Computed values

When NH3 adsorbed on Mo(110) precovered with 12.5 NH per nm² (1.12 nm² cell) is calculated with rev-vdW-DF2 (remark: this method missed its lab check on clean surfaces), the adsorption energy (negative if bound) is -0.56 eV and the change in adsorption energy from the clean surface (positive if weaker) is 0.56 eV.
We ran HSE06 on r²SCAN geometries on an O atom (neighbours Ga at 1.85 Å (which has 4 O), Ga at 1.90 Å (4 O), Ga at 1.96 Å (5 O); 2.46 Å from the defect) at an O vacancy holding two H (charge +1; as two H on metals; the missing O was bonded to 1 In and 3 Ga; nearest metals Ga at 2.1 Å, Ga at 2.3 Å, In at 2.3 Å, Ga at 2.9 Å and In at 3.6 Å) in amorphous ternary oxide containing indium and gallium in a mole ratio of 1 to 5 (remark: a learned potential made the glass; the structure isn't a minimum in HSE06; this form is never the stable one in HSE06) and found that its isotropic ¹⁷O hyperfine coupling is -21.9 MHz, its principal ¹⁷O hyperfine value (smallest in size) is -8.4 MHz, its principal ¹⁷O hyperfine value (middle in size) is -8.9 MHz and its principal ¹⁷O hyperfine value (largest in size) is -48.4 MHz.